{"compound": "AlPO4", "space_group": "P21", "system": "(001) surface, 9.0 Å film", "method": "WC", "ionization energy [eV]": 7.8}
{"compound": "(11-20) CdSSeZn surface", "space_group": "P3m1", "system": "6.1 Å film", "method": "PBE", "ionization energy [eV]": 5.9}
{"compound": "As5PSi6", "system": "2D sheet", "method": "HSE06", "remark": "doubtful", "ionization energy [eV]": 5.8}
{"compound": "(11-20) aluminum monoxycarbide surface", "space_group": "P-6m2", "system": "10.4 Å film", "method": "HSE06@PBE", "ionization energy [eV]": 5.9}